Calculated properties

Q: What does AM05 give for the (0001) surface of hexagonal Ti3Sn (9.5 Å thick film)?
A: The WF is 3.9 eV.

Task: estimate the PBEsol result for a slab cut parallel to the (001) plane of CoPt (parent-cubic {311} orientation, thickness of about 9 Å, with replacement of the outermost platinum by iridium).
Answer: WF 5.3 eV

Q: What does PBEsol give for the (100) surface of Mo2AsP in Pmn21 (9.8 Å thick film)?
A: The WF is 4.4 eV.

Task: estimate the PBE result for the (10-10) surface of ZrTaB2 in R-3m (4.8 Å film).
Answer: WF 4.4 eV

Task: estimate the PBE result for the (10-10) surface of Al2NP in R-3m (5.5 Å thick film).
Answer: WF 4.6 eV

Task: estimate the PBE result for the (110) surface of YInN2 in P4/mmm (9.6 Å thick film).
Answer: WF 3.7 eV

Task: estimate the rev-vdW-DF2 result for the (10-10) surface of Fe2P-type Pd2Ge (5.8 Å thick film).
Answer: WF 4.9 eV

Task: estimate the r²SCAN+D3(BJ) result for the (110) surface of anatase-type IrO2 (6.8 Å thick film).
Answer: WF 5.8 eV

Q: What does r2SCAN give for a slab cut parallel to the (110) plane of ScAg (thickness ≈ 7 Å)?
A: The WF is 3.6 eV.

Task: estimate the PBEsol result for the (110) surface of CdSiBi2 in I-42d (6.9 Å thick film).
Answer: WF 4.3 eV

Task: estimate the rev-vdW-DF2 result for a sheet of TaWMo2S8 in Cm (1 layer).
Answer: WF 5.9 eV

Q: What does PBEsol give for a nanosheet of ZrSeTe?
A: The WF is 5.0 eV.

Q: What does PBEsol give for the (101) surface of gamma-TiAl in P4/mmm (11.5 Å thick film)?
A: The WF is 4.4 eV.

Q: What does PBEsol give for the (11-20) surface of HfVN2 in P-6m2 (7.4 Å film)?
A: The WF is 3.9 eV.

Task: estimate the PBE result for the (001) surface of trogtalite (CoSe2) (8.8 Å thick film).
Answer: WF 4.6 eV

Experimentally, TiN (Fm-3m) has a work function of 4.7 eV.
Q: What does PBE give for the (110) surface of rocksalt TiN in Fm-3m (5.9 Å thick film)?
A: The WF is 3.3 eV.

Task: estimate the optB88-vdW result for the (010) surface of HfPtSi2 in Pmc21 (20.4 Å thick film).
Answer: WF 3.7 eV

Q: What does LDA give for the (100) surface of Co3Pd in Imm2 (7.7 Å thick film)?
A: The WF is 4.4 eV.

Q: What does PBE+D3(BJ) give for a nanosheet of MoPI in P63mc (layer number N = 1) (remark: doubtful)?
A: The WF is 4.8 eV.

Task: estimate the r2SCAN result for the (100) surface of TaAsP in C2/m (8.0 Å film).
Answer: WF 5.1 eV

Q: What does PBE give for the (100) surface of Hf5NbN6 in C2/m (4.7 Å thick film)?
A: The WF is 3.2 eV.

Q: What does LDA give for a vanadium-on-Mo substitution in a sheet of MoSe2 (14.3% V-doped)?
A: The WF is 5.8 eV.

Task: estimate the r2SCAN result for a Br-on-Te substitution (Br_Te) in a sheet of InTe (1/18 substitution) (remark: doubtful).
Answer: WF 3.9 eV

Q: What does vdW-DF-cx give for a nanosheet of TiSnS4 in P2/m (2-layer)?
A: The WF is 6.3 eV.